Simulation summary

Nb-Ni-Ir compound NbNi₂Ir (space group Cmcm, No. 63), (001) surface, sites: 2 by RPA, on RPBE's structures → RPA adsorption energy of CO -1.61 eV
vanadium germanide V₇Ge (space group Im-3m, No. 229) by r2SCAN → weighted surface energy γ̄ (Wulff shape) 2.645 J/m², percentage of total facet area from the dominant form in the equilibrium morphology 52 %, flatness of the Wulff construction 1, particle elongation (Gibbs–Wulff construction) 1, Wulff shape sphericity Ψ 0.97, E_f of a 5 nm nanoparticle 0.095 eV atom⁻¹
Li-In compound Li₈In₃ (space group R-3m, No. 166), (11-20) surface by r2SCAN (remark: on (11−20), next to In and Li) → dissociative adsorption barrier of gas-phase H₂ (r2SCAN) 0.38 eV, transition-state (TS) energy for H₂ splitting at the r2SCAN level 0.38 eV, r²SCAN co-adsorption energy of adjacent H₂ fragments -0.66 eV
manganese cobalt boride MnCoB₃ (space group Cmcm, No. 63), (010) surface by r2SCAN (remark: on (010), next to Co) → dissociative adsorption barrier of gas-phase H₂ (r2SCAN) 0.24 eV, r2SCAN activation energy for dissociation of adsorbed H₂ 0.48 eV, transition-state (TS) energy for H₂ splitting at the r2SCAN level 0.24 eV
YTa(PO₄)₂(SeO₄) (space group Cc, No. 9) by r2SCAN → crystal density 3.70 g cm⁻³, energy relative to competing phases 57 meV per atom, cohesive energy of the solid 5.65 eV atom⁻¹
BeB₂C₂ (space group Pmmn, No. 59) by HSEsol → formation enthalpy -0.13 eV atom⁻¹
Mg-Co-Al compound MgCoAl₂ (space group Cmcm, No. 63) by r2SCAN → bulk elastic modulus 86 GPa
barium zinc diphosphate (space group P-1, No. 2) by r2SCAN → net spin moment 0.00 Bohr magnetons per atom
HfTi2N3 (space group Immm), (001) surface, slab: large by r2SCAN → Ead of F using r²SCAN -2.77 eV
SbAs₃Te₆ (space group P2₁/m, No. 11), Co at an interstitial site by the study of a defect (r2SCAN+rVV10, against HSE06's band edges) → ΔEf of the defect at midgap under optimal growth conditions for its formation 1.50 eV, ΔEf of the interstitial (EF at mid-gap, μ of the pure element) 0.34 eV
Cu3ZnV4O14 (space group P1) by r2SCAN+U → crystal density 3.87 g cm⁻³, energy relative to competing phases 1 meV per atom
scandium sulfide Sc₅S₇ (space group C2/m, No. 12) by r2SCAN+rVV10 (remark: metallic, and in good metals electrons carry most of the heat) → Debye average elastic wave velocity (vm) 4.31 km s⁻¹, longitudinal sound velocity along the fastest direction 7.59 km s⁻¹, min. single-crystal sound speed (all directions) 2.97 km s⁻¹, longitudinal acoustic impedance of the polycrystalline aggregate 22.8 MRayl, Cahill–Watson–Pohl κL,min at T = 300 K 0.98 W m⁻¹ K⁻¹